Task: estimate the r2SCAN on HSE06 geometries result for a substitutional silver impurity at the indium site in bixbyite In2O3 (charge +1, spin 1/2, on the In site with 6 O at a mean 2.18 Å, about Ci symmetry, nucleus: In with 6 O at 2.12 to 2.26 Å, 3.34 Å from the atom with the most spin, mean of 2 alike) (remark: the isotropic part lacks core polarization).
Answer: isotropic ¹¹⁵In hyperfine coupling a -14.8 MHz and axial ¹¹⁵In hyperfine coupling b (A∥ = a + 2b) 0.07 MHz